- Pca21-phase ZrO$_2$ doped with 6.25% Gd and 3.12% Ce (cation-site basis) and containing 1.56% compensating O vacancies (O-site basis), at zero stress, single quasirandom Zr$_{29}$Gd$_2$CeO$_{63}$ supercell without domain walls, tensor axes: 1 long axis, 3 along P (P = 0 in fluorite): r2SCAN+rVV10 (remark: not checked against measurements) elastic stiffness constant C$_{11}$ 349 GPa, elastic stiffness constant C$_{22}$ 370 GPa, elastic stiffness constant C$_{33}$ 366 GPa, elastic stiffness constant C$_{23}$ 125 GPa, elastic stiffness constant C$_{13}$ 115 GPa, elastic stiffness constant C$_{12}$ 142 GPa
- Ca-Si co-doped wurtzite AlN with 16.7% Ca and 16.7% Si on the cation sites, (0001) film, +1% epitaxial strain, one Al$_{32}$Ca$_8$Si$_8$N$_{48}$ SQS supercell, single-domain state: DFT-LDA (remark: not checked against measurements) elastic stiffness constant C$_{11}$ 295 GPa, elastic stiffness constant C$_{12}$ 123 GPa, elastic stiffness constant C$_{13}$ 106 GPa, elastic stiffness constant C$_{33}$ 274 GPa, elastic stiffness constant C$_{44}$ 93 GPa
- polar orthorhombic Hf$_{0.5}$Zr$_{0.5}$O$_2$ (space group 29) with cation-site Ca at 3.12% and compensating O vacancies on 1.56% of the O sublattice, (001)-oriented film, ε = +1% (biaxial), one Zr$_{16}$Hf$_{15}$CaO$_{63}$ special quasirandom structure, monodomain, x1 along the long cell axis, x3 along P referenced to fluorite: r2SCAN+rVV10 (remark: not checked against measurements) elastic stiffness constant C$_{11}$ 331 GPa, elastic stiffness constant C$_{22}$ 378 GPa, elastic stiffness constant C$_{33}$ 367 GPa, elastic stiffness constant C$_{23}$ 119 GPa, elastic stiffness constant C$_{13}$ 100 GPa, elastic stiffness constant C$_{12}$ 120 GPa
- Ca-Sn co-doped wurtzite GaN with 25% Ca and 25% Sn on the cation sites, σ = 0, monodomain, single SQS configuration, Ga$_{24}$Ca$_{12}$Sn$_{12}$N$_{48}$: HSE (remark: not checked against measurements) elastic stiffness constant C$_{11}$ 225 GPa, elastic stiffness constant C$_{12}$ 106 GPa, elastic stiffness constant C$_{13}$ 94 GPa, elastic stiffness constant C$_{33}$ 218 GPa, elastic stiffness constant C$_{44}$ 63 GPa
- Pca2₁ ZrO$_2$, single-domain (111) epitaxial film at -2% in-plane biaxial strain, 1 ∥ long axis, 3 ∥ polarization defined relative to the fluorite phase: r2SCAN+rVV10 (remark: not checked against measurements) elastic stiffness constant C$_{11}$ 427 GPa, elastic stiffness constant C$_{22}$ 400 GPa, elastic stiffness constant C$_{33}$ 370 GPa, elastic stiffness constant C$_{23}$ 132 GPa, elastic stiffness constant C$_{13}$ 133 GPa, elastic stiffness constant C$_{12}$ 179 GPa
- silicon-doped Hf$_{0.5}$Zr$_{0.5}$O$_2$ in the polar Pca2_1 phase, Si on 6.25% of cation sites, (001)-oriented film, ε = -3% (biaxial), one Hf$_{15}$Zr$_{15}$Si$_2$O$_{64}$ special quasirandom structure, monodomain, x1 along the long cell axis, x3 along P referenced to fluorite: GGA-PBEsol (remark: not checked against measurements) elastic stiffness constant C$_{11}$ 438 GPa, elastic stiffness constant C$_{22}$ 364 GPa, elastic stiffness constant C$_{33}$ 357 GPa, elastic stiffness constant C$_{23}$ 155 GPa, elastic stiffness constant C$_{13}$ 136 GPa, elastic stiffness constant C$_{12}$ 201 GPa
- Mg-Zr co-doped wurtzite AlN with 16.7% Mg and 16.7% Zr on the cation sites, (0001) film, +2% epitaxial strain, one Al$_{32}$Mg$_8$Zr$_8$N$_{48}$ SQS supercell, single-domain state: DFT-LDA (remark: not checked against measurements) elastic stiffness constant C$_{11}$ 285 GPa, elastic stiffness constant C$_{12}$ 133 GPa, elastic stiffness constant C$_{13}$ 127 GPa, elastic stiffness constant C$_{33}$ 166 GPa, elastic stiffness constant C$_{44}$ 108 GPa
- polar orthorhombic ZrO$_2$ (space group 29) with cation-site Ba at 3.12% and compensating O vacancies on 1.56% of the O sublattice, (001)-oriented film, ε = -2% (biaxial), one Zr$_{31}$BaO$_{63}$ special quasirandom structure, monodomain, x1 along the long cell axis, x3 along P referenced to fluorite: r2SCAN+rVV10 (remark: not checked against measurements) elastic stiffness constant C$_{11}$ 419 GPa, elastic stiffness constant C$_{22}$ 351 GPa, elastic stiffness constant C$_{33}$ 374 GPa, elastic stiffness constant C$_{23}$ 132 GPa, elastic stiffness constant C$_{13}$ 128 GPa, elastic stiffness constant C$_{12}$ 180 GPa